{"compound": "Mg5ZnS6", "space_group": "C2/m", "system": "uniaxial strain ε = +2% along [100]", "method": "r2SCAN", "hole effective mass mh* harmonically averaged over directions [m_0]": 0.708, "strain-induced change in total energy [meV/atom]": 3.087, "σ (uniaxial, tension positive) [GPa]": 2.789}
{"compound": "Hf2ZrSiO8", "space_group": "I-4m2", "system": "+1.5% (001) biaxial strain", "method": "vdW-DF-cx", "hole effective mass mh* harmonically averaged over directions [m_0]": 4.279}